First-principles data

When Cs2Li2SSe in #99 is calculated with PET-OMat-S (machine-learned potential), the compression modulus is 17 GPa.